Calculated properties

With r2SCAN on r2SCAN+rVV10 geometries, we obtain for the reaction Se-Se + H2 → Se-H + H-Se of one molecule with one Se-Se bond in amorphous-phase GeSe₂ (reaction at the bond whose TS lies lowest of those examined) (remark: barely checked against measurements; a learned potential made the glass; probably about 0.2 eV too low, to judge by coupled cluster on molecules; a higher saddle may lie on the way) an E_act with respect to the molecule's most favorable state next to the bond of 0.99 eV.
Calculations on cleavage along the (010) plane of hafnium oxide (HfO₂) (Pca2₁) (polar orthorhombic structure, axes b < c < a, cut between atomic planes 0.71 Å apart, with O outermost on both sides) with r2SCAN (remark: not checked against measurements) yield a Griffith work of fracture after relaxation in a 1×1 in-plane cell (both fracture surfaces together) of 4.14 J/m^2, a rigid decohesion energy (sum over both surfaces, no relaxation) of 5.86 J/m^2, a maximum traction under rigid separation of 46.7 GPa, an opening displacement at peak traction of 0.45 angstrom and an unrelaxed work of separation per bond broken of 2.42 eV.
Calculations on a single W adatom on Cu(111) with Mn in a quarter of its top layer with RPBE (remark: not checked against measurements; functionals disagree on its spin; the added element's arrangement is assumed) yield a lowest hopping diffusion barrier of 0.799 eV and an exchange diffusion barrier with a surface atom of 1.099 eV.
With RPBE//rev-vdW-DF2, we obtain for Rh(hfac)(CO)2 adsorbed on Rh(211) precovered with 5.6 Al per nm² (1.78 nm² cell, hfac: hexafluoroacetylacetonate) (remark: the same calculation in rev-vdW-DF2 missed its lab check on clean surfaces; it may split as it lands; it binds differently on the clean surface) an adsorption energy relative to that on the clean surface (positive = destabilized) of -1.42 eV.
With r2SCAN+rVV10, we obtain for the band of the bend of CH bonded to two C and Ru (mixed with the C-C stretch of CH bonded to two C and Ru; the 4th highest in wavenumber of 7 such; 6 modes per cell) at the reacting site after the step RuCp2 → Ru(C5H5)* + C5H5* on Ru(0001) covered by a quarter monolayer of hcp-hollow O in a (2×2) structure (1.0 nm² supercell) (remark: not checked against measurements; the product may have lower forms) an integrated IR absorption intensity per cell, polarised along the surface normal of 2.7 km/mol.
With ωB97M-V//ωB97X-D3(BJ), we obtain for the metathesis reaction WH₃Cl₂ + AlH₃ → WH₄Cl + AlH₂Cl in the gas phase a κ_Eck at 100 °C for the highest-lying TS of 1, a κ_Eck at 200 °C for the highest-lying TS of 1, a κ_Eck at 300 °C for the highest-lying TS of 1 and a κ_Eck at 400 °C for the highest-lying TS of 1.
With r2SCAN ΔSCF on HSE06 geometries, we obtain for an N atom (bonded to 1 Al at 1.90 Å and 3 Ga at 1.94 to 1.97 Å; 3.2 Å from the defect's centre; 1.6 Å into the Al0.25Ga0.75N from the interface at the N face (000-1) of GaN) at an N vacancy (charge +1; 1.6 Å into the Al0.25Ga0.75N from the interface at the N face (000-1) of GaN) in a stack of coherently strained Al₀.₂₅Ga₀.₇₅N on GaN(0001) (remark: atoms' shifts narrowly missed their lab check; one small model of the interface; the alloy is an ordered stand-in; includes this model's interface dipole) a N 1s BE shift (reference: mean line position inside defect-free GaN) of 0.26 eV.
Calculations on the gas-phase dissociation HfCl2(OiPr) → HfCl(OiPr) + Cl with CCSD(T)//ωB97X-D3(BJ) (remark: not checked against measurements; the spin-orbit correction may lower a closed shell slightly too much) yield a BDE(0 K) of 4.98 eV.
Calculations on Sn on Si's site next to Te on Si's site in diamond cubic Si (Fd-3m) (charge +1, spin 1/2, about C3v symmetry, nucleus: Si with 4 Si at 2.35 to 2.36 Å, 5.76 Å from the atom with the most spin, mean of 6 alike) with r2SCAN on HSE06 geometries (remark: probably depends on the cell's size) yield a N↑ − N↓ in the atom's Voronoi cell of 0.007 electrons.
With r2SCAN+rVV10, we obtain for the reaction Si-O + HCl → Si-Cl + H-O of one molecule with one Si-O bond in amorphous-phase Al₂SiO₅ (one typical site, d(Si–O) = 1.61 Å, ∠Si–O–Si = 144°, attacked Si coordination 4 O, leaving O coordination 2 Si, molecule not yet present) (remark: a learned potential made the glass) an attacked-Si Bader charge of 3.25 e and a net atomic charge of the leaving O from Bader analysis of -1.64 e.
With r2SCAN+rVV10, we obtain for the etch step (*Ge)3GeBr + H2O(g) → (*Ge)3Ge(OH) + HBr(g) (H2O replacing Br) on Ge(111):Br with one Br per top Ge (surface unit cell of 1.25 nm²) a ZPVE correction to the activation barrier from the adsorbed state of -0.03 eV, a zero-point vibrational energy correction to the TS energy, with separated reactants as the zero of energy of 0.01 eV, a zero-point correction to the adsorption energy before reaction of 0.04 eV and a ZPE(separated products) − ZPE(separated reactants) of -0.08 eV.
With a mean-field microkinetic model on rev-vdW-DF2 (worse than guessing on published processes), we obtain for CoSi₂-on-CoSi₂(110) thermal ALD (Co/Si-terminated starting surface, Co(CH₂CHCH₂)(CO)₃ pulse then SiH₃Cl pulse) (doses: 10 Pa for 2 s then 100 Pa for 10 s, with 5 s purges) (remark: this model missed its lab check; the model has no sink for the precursor's carbon, so any that stays limits growth; saturation is unsure, as dense layers rebuild the surface; no growth of CoSi2, with solid C favoured; that may be false, as this functional puts deposition too far uphill) a net Co gain per ALD cycle at a substrate temperature of 100 °C of 0.00 atoms/nm² and a net Si gain per ALD cycle at a substrate temperature of 100 °C of 0.00 atoms/nm².